* Ca2NbN3 (C2/c): r2SCAN with spin–orbit coupling intrinsic Seebeck coefficient at 900 K with DOS scattering 71 uV/K